Computed values

When a surface O atom (bonded to Zn and Ga, and to C of the adsorbate; 0.5 Å below the adsorbate-free surface's top heavy atom) beside intact adsorbed C2H4 on amorphous InGaZnO4 surface at a coverage of 6.9 OH per nm² (adsorbed at an areal density of 0.86/nm²) is calculated with r2SCAN+rVV10 (remark: one small patch, and a learned potential made the glass; the surface is metastable, as it has a lower form; a bond of the surface opens), the internuclear distance of the oxygen-zinc bond is 1.92 angstrom, the internuclear distance of the oxygen-gallium bond is 1.97 angstrom and the O–C bond length to the adsorbate is 1.44 angstrom.